Q: What does r2SCAN+rVV10 give for trigonal Rb3Ag2PdBr9 (space group P-3m1)?
A: The resistivity times mean free path along worst axis is 62.6 ×10⁻¹⁶ Ω m².

Task: estimate the DFT (r2SCAN) result for orthorhombic Sc6CuAl5 (space group Cmmm).
Answer: resistivity times mean free path along worst axis 22.4 ×10⁻¹⁶ Ω m²

Task: estimate the DFT (r2SCAN) result for orthorhombic Ni2IrSe4 (space group Imma).
Answer: resistivity times mean free path along worst axis 31.1 ×10⁻¹⁶ Ω m² and spin polarisation of current -24 %

Task: estimate the DFT (r2SCAN) result for orthorhombic CaPd2P (space group Pnma).
Answer: resistivity times mean free path along worst axis 52.6 ×10⁻¹⁶ Ω m²

Task: estimate the DFT (r2SCAN) result for orthorhombic LaCu10In (space group Pmmm).
Answer: resistivity times mean free path along worst axis 15.9 ×10⁻¹⁶ Ω m²

Q: What does DFT (r2SCAN) give for hexagonal MnTa4S8 (space group P6_3/mmc)?
A: The resistivity times mean free path along worst axis is 93.3 ×10⁻¹⁶ Ω m² and the spin polarisation of current is -12 %.

Task: estimate the DFT (r2SCAN) result for monoclinic Ni5P (space group C2/m).
Answer: resistivity times mean free path along worst axis 13.7 ×10⁻¹⁶ Ω m² and spin polarisation of current 25 %

Task: estimate the DFT (r2SCAN) result for Sc6PtAs2S3 (space group C2/m).
Answer: resistivity times mean free path along worst axis 38.8 ×10⁻¹⁶ Ω m²

Task: estimate the r2SCAN+rVV10 result for Pd5IrTe12 (space group C2/m).
Answer: resistivity times mean free path along worst axis 36.4 ×10⁻¹⁶ Ω m²

Task: estimate the r2SCAN+rVV10 result for orthorhombic Ag2SbSeS2 (space group Cmc2_1).
Answer: resistivity times mean free path along worst axis 469 ×10⁻¹⁶ Ω m²

Q: What does DFT (r2SCAN) give for monoclinic Ba3Th2UN6 (space group C2/m)?
A: The resistivity times mean free path along worst axis is 49.7 ×10⁻¹⁶ Ω m².

Q: What does DFT (r2SCAN) give for orthorhombic V2CrCo3 (space group Cmmm)?
A: The resistivity times mean free path along worst axis is 20.3 ×10⁻¹⁶ Ω m².

Q: What does DFT (r2SCAN) give for orthorhombic ScPtAlSi (space group Cmc2_1)?
A: The resistivity times mean free path along worst axis is 26.9 ×10⁻¹⁶ Ω m².

Q: What does DFT (r2SCAN) give for Sc3Pd (space group Immm)?
A: The resistivity times mean free path along worst axis is 13.4 ×10⁻¹⁶ Ω m².

Task: estimate the DFT (r2SCAN) result for orthorhombic Ni2RhTe4 (space group Imma).
Answer: resistivity times mean free path along worst axis 24.4 ×10⁻¹⁶ Ω m²

Q: What does DFT (r2SCAN) give for tetragonal YPd4Au2 (space group I4/mmm)?
A: The resistivity times mean free path along worst axis is 20.0 ×10⁻¹⁶ Ω m².

Q: What does DFT (r2SCAN) give for tetragonal Sr2AuZn4Al3 (space group P-4m2)?
A: The resistivity times mean free path along worst axis is 19.7 ×10⁻¹⁶ Ω m².

Task: estimate the DFT (r2SCAN) result for tetragonal CeMgPd5P2 (space group P4/mmm).
Answer: resistivity times mean free path along worst axis 38.2 ×10⁻¹⁶ Ω m² and spin polarisation of current -5 %

Task: estimate the r2SCAN+rVV10 result for tetragonal BaMnC (space group P4/nmm).
Answer: resistivity times mean free path along worst axis 250 ×10⁻¹⁶ Ω m²

Task: estimate the DFT (r2SCAN) result for tetragonal MnAu6Ge (space group I4/mmm).
Answer: resistivity times mean free path along worst axis 17.0 ×10⁻¹⁶ Ω m² and spin polarisation of current 14 %

Task: estimate the DFT (r2SCAN) result for monoclinic CaPd3Sb2 (space group C2/m).
Answer: resistivity times mean free path along worst axis 29.7 ×10⁻¹⁶ Ω m²

Task: estimate the r2SCAN+rVV10 result for LaYRu (space group I4mm).
Answer: resistivity times mean free path along worst axis 40.3 ×10⁻¹⁶ Ω m²

Q: What does DFT (r2SCAN) give for tetragonal Th2CuC2 (space group I4/mmm)?
A: The resistivity times mean free path along worst axis is 19.0 ×10⁻¹⁶ Ω m².

Task: estimate the DFT (r2SCAN) result for orthorhombic Ca3In2Ga3 (space group Cmcm).
Answer: resistivity times mean free path along worst axis 53.0 ×10⁻¹⁶ Ω m²